Simulation summary

an orthorhombic Co7Ni3(001) slab in Amm2 (CoNi termination above 2 Co) was studied in DFT-r2SCAN, where its work function Φ equals 4.55 eV.
Within DFT-r2SCAN, the (103) surface of ZrNi2P2 in I4/mmm (ending in Ni over P) is found to have a work function Φ of 4.39 eV.
A dilute La solute in L12 ScAl3 in Pm-3m was studied in DFT-r2SCAN (remark: it replaces Sc), where its dissolution energy at saturation equals 1.30 eV and its solute misfit volume equals 17.8 Å³ per solute atom.
a cubic ZrCoIrIn(110) slab in F-43m (ZrCoIrIn termination above ZrCoIrIn) was studied in DFT-r2SCAN, where its outward relaxation of surface Co atoms relative to the slab center equals -0.16 Å, its outward relaxation of surface Zr atoms relative to the slab center equals -0.04 Å, its outward relaxation of surface Ir atoms relative to the slab center equals -0.15 Å and its outward relaxation of surface In atoms relative to the slab center equals 0.23 Å.
Within DFT-r2SCAN, a dilute solid solution of chromium in tetragonal iridium(IV) oxide (IrO2) in P42/mnm (remark: it replaces Ir) is found to have a dissolution energy at saturation of 0.06 eV, a solute misfit volume of -2.8 Å³ per solute atom and an impurity moment μ_imp of 2.2 μB.
Within DFT-r2SCAN, a B2 MnZn(110) slab (MnZn termination above MnZn) is found to have a γ_surf of 1.49 J/m².
Within DFT-HSE06, the N-N pair (N_O–N_O) in theta-aluminum(III) oxide (remark: shallow levels aren't counted) is found to have a maximum stable charge of 3 e and a min. stable charge state of -2 e.
The O self-interstitial in cubic Hf3GeO8 in P-43m was studied in r2SCAN with HSE06 band edges (remark: further charges may be stable), where its (0/+) level relative to the valence band maximum equals 1.01 eV, its (0/+) level's depth below the conduction band minimum equals 5.09 eV, its (2-/0) level relative to the valence band maximum equals 2.62 eV and its (2-/0) level's depth below the conduction band minimum equals 3.48 eV.